When Hf2TiTe6 in R-3 is calculated with PBEsol+DMFT, the maximum PM-phase persistent d-shell moment is 0.148 Bohr magnetons, the highest instantaneous on-site magnetic moment of the d electrons is 1.521 Bohr magnetons and the m*/m_band is 1.095.
We ran PBEsol+DMFT on MoCd4 in Im-3m (on the lattice of MoIn4) and found that its maximum PM-phase persistent d-shell moment is 2.011 Bohr magnetons and its highest instantaneous on-site magnetic moment of the d electrons is 2.503 Bohr magnetons.
We ran PBEsol+DMFT on ScTiCo2 in Cmmm and found that its maximum PM-phase persistent d-shell moment is 0.351 Bohr magnetons, its highest instantaneous on-site magnetic moment of the d electrons is 1.614 Bohr magnetons and its m*/m_band is 1.625.
We ran PBEsol+DMFT on FeCo in Amm2 and found that its maximum PM-phase persistent d-shell moment is 0.679 Bohr magnetons, its highest instantaneous on-site magnetic moment of the d electrons is 1.958 Bohr magnetons and its m*/m_band is 1.755.
When MoNiGe in P-6m2 is calculated with PBEsol+DMFT, the maximum PM-phase persistent d-shell moment is 0.263 Bohr magnetons, the highest instantaneous on-site magnetic moment of the d electrons is 1.787 Bohr magnetons and the m*/m_band is 1.291.
We ran PBEsol+DMFT on Pb4ZnCuO6 in C2/m and found that its maximum PM-phase persistent d-shell moment is 0.765 Bohr magnetons and its highest instantaneous on-site magnetic moment of the d electrons is 0.919 Bohr magnetons.
We ran PBEsol+DMFT on A15 V3Ir (+1.5% uniaxial strain along [001]) and found that its maximum PM-phase persistent d-shell moment is 0.136 Bohr magnetons, its highest instantaneous on-site magnetic moment of the d electrons is 1.859 Bohr magnetons and its m*/m_band is 1.235.
When O1-NiO2 in P-3m1 (+2.4% shear strain between [1-100] and [0001]) is calculated with PBEsol+DMFT, the maximum PM-phase persistent d-shell moment is 0.000 Bohr magnetons and the highest instantaneous on-site magnetic moment of the d electrons is 1.191 Bohr magnetons.